Calculated properties

Ni<sub>2</sub>V<sub>5</sub>Ta (#115) was studied in DFT-r2SCAN, where its density equals 8.743 g/cm³, its mean distance to the nearest neighbour equals 2.417 Å, its lattice constant a equals 4.690 Å, its lattice constant c equals 4.775 Å, its mean distance from Ta to its 14 nearest neighbours equals 2.750 Å and its mean distance from V to its 14 nearest neighbours equals 2.740 Å.
Within DFT-r2SCAN, Al<sub>8</sub>Cu<sub>2</sub>Ni<sub>2</sub>WRu<sub>3</sub> (#69) is found to have a density of 7.473 g/cm³, a mean distance to the nearest neighbour of 2.545 Å, a lattice constant a of 6.206 Å, a lattice constant b of 11.33 Å, a lattice constant c of 11.97 Å and a mean distance from Ru to its 14 nearest neighbours of 2.749 Å.
Within DFT-r2SCAN, AcLa<sub>7</sub> (#225) is found to have a density of 6.576 g/cm³, a mean distance to the nearest neighbour of 3.769 Å, a lattice constant a of 10.66 Å, a mean distance from Ac to its 12 nearest neighbours of 3.769 Å and a mean distance from La to its 12 nearest neighbours of 3.769 Å.
Within DFT-r2SCAN, ordered Al<sub>0.75</sub>Ga<sub>0.25</sub>N (#121) is found to have a density of 4.027 g/cm³, a mean distance to the nearest neighbour of 1.896 Å, a lattice constant a of 4.402 Å, a lattice constant c of 8.799 Å and a mean distance from Al to its 4 nearest neighbours of 1.889 Å.